[GGA-PBEsol] HfTiN (Pmn2₁), biaxial ε_∥ = +2.4%, (010) plane: unit-cell parameter a = 3.193 Å, lattice constant b = 5.000 Å, unit-cell parameter c = 5.190 Å, crystallographic density D_x = 9.634 g cm⁻³, mean NN distance = 2.124 Å, min. Hf–1NN distance = 2.190 Å
[GGA-PBEsol] Na₆GeS (P6̄m2): unit-cell parameter a = 5.087 Å, unit-cell parameter c = 8.995 Å, crystallographic density D_x = 1.999 g cm⁻³, mean NN distance = 2.927 Å, min. Na–1NN distance = 2.873 Å, longest center-to-vertex distance in the Na coordination polyhedron = 3.356 Å
[LDA] SbNbSe4 (Cmmm): unit-cell parameter a = 9.045 Å, lattice constant b = 9.092 Å, unit-cell parameter c = 3.735 Å, crystallographic density D_x = 5.737 g cm⁻³, mean NN distance = 2.571 Å
[GGA-PBEsol] Ga2Al2SbAs3 (Amm2), -0.75% uniaxial strain along [010]: unit-cell parameter a = 4.092 Å, lattice constant b = 8.130 Å, unit-cell parameter c = 11.61 Å, crystallographic density D_x = 4.642 g cm⁻³, mean NN distance = 2.475 Å, min. Sb–1NN distance = 2.585 Å